DFT results

Within r²SCAN shifted to the HSE06 gap, β-NaN3 is found to have a Abbe number of 31. Within r²SCAN+rVV10 shifted to the HSE06 gap, C11H11BF2O3S (P-1) is found to have a Abbe number of 6.2. ZnPdF5 (C2/c) was studied in r²SCAN shifted to the HSE06 gap, where its Abbe number equals 4.7. Within r²SCAN+rVV10 shifted to the HSE06 gap, Ag(HF2)2 (Fddd) is found to have a Abbe number of 7.6. Within r²SCAN shifted to the HSE06 gap, ordered Rb0.5K0.5ClF (I4mm) is found to have a Abbe number of 24. C32H30S2 (P-1) was studied in r²SCAN+rVV10 shifted to the HSE06 gap, where its Abbe number equals 5.1. Within r²SCAN+rVV10 shifted to the HSE06 gap, O2F (Cm) is found to have a Abbe number of 18. RbBrCl (I4/mmm) was studied in r²SCAN+rVV10 shifted to the HSE06 gap, where its Abbe number equals 7.2. Within r²SCAN+rVV10 shifted to the HSE06 gap, Ca(N3)2·2H2O (P21/c) is found to have a Abbe number of 32. C12H12FNO3 (P-1) was studied in r²SCAN+rVV10 shifted to the HSE06 gap, where its Abbe number equals 9.9. C10H12N2O2 (P-1) was studied in r²SCAN+rVV10 shifted to the HSE06 gap, where its Abbe number equals 11. C11H12OS2 (P-1) was studied in r²SCAN+rVV10 shifted to the HSE06 gap, where its Abbe number equals 5.3. Within r²SCAN+rVV10 shifted to the HSE06 gap, C16H20O3 (P-1) is found to have a Abbe number of 7.9.